GaAlO2 (Ima2) by DFT-HSE06 -> theoretical smallest direct band-gap energy E_g,dir 2.35 eV
PbSb2O6-type O₆Sb₂Sr by Boltzmann equation in r2SCAN -> off-diagonal fraction κ_OD/κ_L at 300 K (BTE, r2SCAN) 1.94 %, lattice thermal conductivity anisotropy ratio κ_max/κ_min at 300 K (BTE, r2SCAN) 2.66, r2SCAN BTE phonon thermal conductivity κ_ph in the direction of poorest heat conduction at 300 K 4.89 W/m-K, r2SCAN Boltzmann-equation mean phonon linewidth relative to frequency at 300 K 0.96 %, r²SCAN-calculated mean κ_ph at 300 K 10.29 W/m-K